## gaseous IrClBr3⁺, cation of: tribromochloroiridium
ωB97M-V//ωB97X-D3(BJ) results
spin multiplicity of the ground state: 1

## amorphous Al2O3 with 7.2 OH/nm², functionalized by O-H* + MoOCl4 → O-MoOCl3* + HCl, reaction MoOCl3* + H2 → MoHCl3(OH)*, at a gas pressure of 10 Pa, in a 1.11 nm² simulation cell
transition-state theory on ωB97M-V//r²SCAN+rVV10 results
remark: not checked against measurements; one patch of a glass that a learned potential made; the slab has a lower form; with estimated vibrations
log10 of the first-order rate constant for reaction of the adsorbed species, in s⁻¹, at 250 °C: -8.3

## gaseous TiCl3(StBu), name: (tert-butanethiolato)trichlorotitanium
ωB97M-V without VV10//ωB97X-D3(BJ) results
remark: not checked against measurements
static electronic polarizability (αxx + αyy + αzz)/3: 22.8 Å³

## fully strained (unrelaxed in-plane) epitaxial Rh layer on Cu(111)
r²SCAN+rVV10 results
film strain from lattice mismatch, own FCC (111) reference (+ = tensile, − = compressive): -6.0 %

## SiN on the Al/Sc-terminated (111) surface of Al3Sc
optB88-vdW//rev-vdW-DF2 results
remark: the same calculation in rev-vdW-DF2 missed its lab check
E_f [NH3(g)/SiH4(g)/H2(g) reference]: -0.64 eV

## reaction ZrI3* → ZrI2* + I* on Si-terminated ZrSi2(021) (axes c < a < b)
optB88-vdW//rev-vdW-DF2 results
remark: the same calculation in rev-vdW-DF2 missed its lab check
transition-state energy relative to the adsorbed reactant: 0.46 eV

## a-SiO2 with Si-CH3 species at an areal density of 4.1 nm⁻², etch step (*O)3Si(CH3) + HF(g) + H2O(g) → (*O)2SiF(CH3) + *OH + H2O(g) (HF breaking the Si-O back bond, with H2O as the proton's relay), scission of the 1.62 Å bond at the Si with starting bonds Si-O 1.62, 1.64, 1.67 Å and Si-C 1.85 Å, in-plane cell area 1.45 nm²
HSE06-D3(BJ)//r²SCAN+rVV10 results
remark: not checked against measurements; one patch of a glass that a learned potential made; one site of one small amorphous model
coadsorption energy E_coads of both reactant molecules (negative = bound): -1.04 eV
E(separated products) − E(separated reactants) at the best site found: -2.07 eV

## cyclo[CCCH(O)CHCHCH]* → CCHCHCHCH(C)O* on Ru(10-11)
r²SCAN+rVV10//rev-vdW-DF2 results
remark: not checked against measurements
reaction energy at infinite separation of the adsorbed species: -0.34 eV

## CH3CO* dissociation into CH3* and CO* on Mo(110)
optB88-vdW//rev-vdW-DF2 results
remark: not checked against measurements
reaction energy at infinite separation of the adsorbed species: 0.05 eV

## a-In-Zn-O (cation ratio In:Zn = 1:1), O atom (bonded to 2 In and 2 Zn at 1.98 to 2.18 Å), defect-free, melt-quenched sample 3
HSE06 on r²SCAN geometries results
remark: such values missed their lab check; a learned potential made the glass
oxygen-17 quadrupolar coupling C_Q: 3.78 MHz

## TiN (Fm-3m), A step (close-packed, with a square microfacet) on the N-ended (111) surface, unreconstructed, one layer high, from the vicinal (223) surface with terraces 12.0 Å wide, second lowest-energy edge termination in PBEsol at midway chemical potentials, whose least coordinated atom is Ti with 3 neighbours, with 1.3 fewer N atoms per period than the crystal and its terraces would have, for the Ti atom with 5 neighbours within 2.53 Å
PBEsol results
outward displacement from the bulk position normal to the vicinal surface: 0.05 angstrom
average change from bulk in the lengths of bonds to neighboring atoms: -2.5 %
centroid of the occupied d-projected DOS with respect to EF: -3.30 eV

## gas-phase reaction Zr(MeCp)(NEt2)3 → Zr(MeCp)(NEt2)2 + NEt2
ωB97M-V//PBE0-D3(BJ) results
remark: not checked against measurements
bond dissociation enthalpy at 298 K: 342.6 kJ/mol
Gibbs free energy change of the reaction at 298 K and 1 bar: 277 kJ/mol
Gibbs free energy change of the reaction at 500 K and 1 bar: 232 kJ/mol
Gibbs free energy change of the reaction at 700 K and 1 bar: 189 kJ/mol

## bond scission of adsorbed CH3CH2NHCH3 that gives CH3CHNHCH3* and H* on iridium (111)
rev-vdW-DF2 results
r(C···H) of the scissile bond in the transition structure: 1.45 angstrom
TS imaginary mode frequency with a frozen slab (absolute value): 772 1/cm
net atomic Bader charges summed over the adsorbate in the transition state: 0.22 e
ΔZPE‡ (forward): -0.15 eV

## wurtzite AlN (P63mc), Si on Al's site, net spin 1 μB at charge 0 and 0 μB at charge -1
HISS results
remark: one charge is never the lowest (negative U)
total mass-weighted distortion ΔQ (0/-1): 2.98 amu^½ Å
ΔR_max between charge states 0 and -1: 0.48 angstrom

## reduced-density amorphous InGaZnO4 (ρ = 4.75 g cm⁻³), In atom (neighbours O at 2.09, 2.10, 2.12, 2.13 and 2.13 Å; nearest metal Ga at 3.19 Å), defect-free, melt-quenched sample 3
HSE06 ΔSCF on r²SCAN geometries results
remark: not checked against measurements; a learned potential made the glass
ΔBE(In 3d) relative to the In mean in the defect-free film: -0.38 eV

## w-AlN with Be at 18.8% of the metal sites and charge-balancing vacancies at 6.25% of the N sites, zero stress, one Al39Be9N45 special quasirandom structure (SQS), single-domain
LDA results
remark: the same calculation in r2SCAN+rVV10 missed its lab check
piezoelectric strain coefficient d33: 6.8 pm/V
piezoelectric strain coefficient d31: -2.8 pm/V
piezoelectric strain coefficient d15: -2.9 pm/V
d33,f with in-plane substrate clamping, along c: 4.87 pm/V

## surface reaction SiCl2I* → SiCl2* + I* on the Si-terminated MnP-type RhSi(011) surface (axes b < a < c)
RPBE//rev-vdW-DF2 results
remark: not checked against measurements
reaction energy at infinite separation of the adsorbed species: -0.43 eV

## intrinsic-type stacking fault lying on (111) in substitutionally disordered ZB-InP0.75As0.25, no segregation
r2SCAN results
increase in separation across the fault, along the fault normal: 0.018 angstrom

## electron-impact ion-pair formation from gas-phase CH2=CF giving CH2C⁺ and F⁻, parent molecule: 1-fluorovinyl radical
B2GP-PLYP-D3(BJ)//ωB97X-D3(BJ) results
remark: not checked against measurements
thermochemical onset at 0 K: 11.80 eV

## amorphous oxide with a metal composition of In:Ga:Zn = 3:1:1, O atom (bonded to 2 In, 1 Ga and 1 Zn; 3.28 Å from the defect) at interstitial H (charge +1; as a hydroxyl; nearest metals In at 2.6 Å, In at 2.7 Å, In at 2.8 Å, Ga at 2.8 Å and In at 3.0 Å)
HSE06 on r²SCAN geometries results
remark: such values missed their lab check; a learned potential made the glass
oxygen-17 quadrupolar coupling C_Q: 2.14 MHz

## homoepitaxial Rh adatom layer on Rh(111), surface cell area 1.01 nm²
r²SCAN+rVV10//rev-vdW-DF2 results
remark: not checked against measurements; lies above a mixture of thinner and denser layers in rev-vdW-DF2; the slab's lower magnetic state isn't used
average formation energy per adsorbate at a coverage of 4.0 nm⁻², relative to bulk Rh: 1.01 eV
average formation energy per adsorbate at a coverage of 6.0 nm⁻², relative to bulk Rh: 0.79 eV
average formation energy per adsorbate at a coverage of 7.9 nm⁻², relative to bulk Rh: 0.56 eV
average formation energy per adsorbate at a coverage of 9.9 nm⁻², relative to bulk Rh: 0.46 eV
average formation energy per adsorbate at a coverage of 11.9 nm⁻², relative to bulk Rh: 0.30 eV
average formation energy per adsorbate at a coverage of 13.9 nm⁻², relative to bulk Rh: 0.17 eV

## the aqueous cleavage of the Ge-Si bond of GeH2(OH)-SiH3 (a cluster model of SiGe) by OH⁻, 3 further explicit waters, etchant at 1 mol/L, associative path
PBE0-D3(BJ)/SMD//B3LYP-D4 results
remark: this method missed its lab check
ΔG of the product complex vs. separated reactants (25 °C): 6.8 kJ/mol

## ZrCu2Zn (Fm-3m, #225), after r2SCAN structural relaxation
HSE06 results
ρλ at constant λ: 16.7 ×10⁻¹⁶ Ω m²

## adsorbate-free W(110), reaction MoCl4* → MoCl3* + Cl* (further dissociation; following MoCl5 → MoCl4* + Cl*; the grafted Mo is bonded to four W of the surface), 1.13 nm² surface cell
transition-state theory on rev-vdW-DF2//r²SCAN+rVV10 results
remark: not checked against measurements
log₁₀ of the first-order rate constant for barrier crossing at 100 °C, in s⁻¹: 11.6
log₁₀ of the first-order rate constant for barrier crossing at 200 °C, in s⁻¹: 11.8
log₁₀ of the first-order rate constant for barrier crossing at 300 °C, in s⁻¹: 11.9
log₁₀ of the first-order rate constant for barrier crossing at 400 °C, in s⁻¹: 12.0